{"compound": "product complex of the vapor-phase ligand redistribution GaF3 + SiH2I2 → GaF2I + SiH2FI", "system": "singlet spin state", "method": "ωB97X-D3(BJ)", "interatomic distance R(Ga-F) for the bond cleaved during the reaction [angstrom]": 4.82, "Mayer bond order of the reaction's scissile Ga–F bond": 0.00, "interatomic distance R(Si-I) for the bond cleaved during the reaction [angstrom]": 5.20, "Mayer bond order of the reaction's scissile Si–I bond": 0.00, "r(Ga–I) for the bond made in the reaction [angstrom]": 2.44, "Ga–I Mayer BO (bond made in the reaction)": 1.16}